{"formula": "Pd4S", "sg": "P-421c", "xc": "DFT-r2SCAN", "V/N [Å3/atom]": 14.9}
{"formula": "triclinic V₄La₁₁O₂₆", "sg": "P1̄, no. 2", "case": "(010) surface", "xc": "DFT-r2SCAN", "r2SCAN-calculated energy of nondissociative adsorption of H₂ [eV]": -0.10}
{"formula": "tetragonal Ga₈FeEr₂", "sg": "P4/mmm, no. 123", "xc": "DFT-r2SCAN", "remark": "4f moments left out", "max. atomic moment [μ_B]": 2.01, "net magnetization [T]": 0.00, "magnitude of the spin polarisation P at the Fermi energy [%]": 0.00}
{"formula": "tetragonal Ta₂CrO₆", "sg": "P4₂/mnm, no. 136", "xc": "r2SCAN+rVV10", "formation energy [eV atom⁻¹]": -2.89}
{"formula": "hexagonal Sn₄Cu₈Ca₃", "sg": "P6₃mc, no. 186", "case": "(101̄1) surface", "xc": "DFT-r2SCAN", "γ_surf [J m-2]": 0.98}
{"formula": "BaPdAs2", "sg": "Cmcm", "xc": "DFT-r2SCAN", "density ρ [g/cm³]": 6.92, "E_compound − E_competing phases [meV atom⁻¹]": -18, "atomisation energy per atom [eV atom⁻¹]": 3.89, "DOS at E_F [per eV per atom]": 0.30}
{"formula": "tetragonal Au₈Cu", "sg": "I4/mmm, no. 139", "xc": "DFT-r2SCAN", "density ρ [g/cm³]": 17.86, "E_compound − E_competing phases [meV atom⁻¹]": 6, "atomisation energy per atom [eV atom⁻¹]": 3.48, "DOS at E_F [per eV per atom]": 0.27}
{"formula": "monoclinic Al₁₁GaMg₁₇", "sg": "Cm, no. 8", "xc": "DFT-r2SCAN", "formation energy [eV atom⁻¹]": -0.03}
{"formula": "orthorhombic VGa₂O₄", "sg": "Imma, no. 74", "xc": "r2SCAN+rVV10", "G-modulus [GPa]": 79, "E [GPa]": 210}
{"formula": "hexagonal PbHf₂B", "sg": "P6₃/mmc, no. 194", "xc": "DFT-r2SCAN", "bulk elastic modulus [GPa]": 113}
{"formula": "orthorhombic Ga₂Ca₃O₆", "sg": "Pmc2₁, no. 26", "xc": "DFT-HSE06", "calculated energy band gap [eV]": 4.58}
{"formula": "triclinic V₂TiO₄", "sg": "P1̄, no. 2", "xc": "r2SCANh", "calculated energy band gap [eV]": 1.23}
{"formula": "hexagonal FeZr₆Te₂", "sg": "P6̄2m, no. 189", "xc": "DFT-r2SCAN", "formation energy [eV atom⁻¹]": -0.55}
{"formula": "monoclinic BiErCl₆", "sg": "C2, no. 5", "xc": "HSE06+D3", "remark": "4f levels left out", "calculated energy band gap [eV]": 5.04}
{"formula": "hexagonal W₈Sn₅O₂₂", "sg": "P6₃/m, no. 176", "xc": "r2SCAN+U", "density ρ [g/cm³]": 8.30, "E_compound − E_competing phases [meV atom⁻¹]": 27}
{"formula": "L12 Ni3Sn", "sg": "Pm-3m", "case": "(111) surface", "xc": "DFT-r2SCAN", "r2SCAN-calculated energy of nondissociative adsorption of H₂O [eV]": -0.28}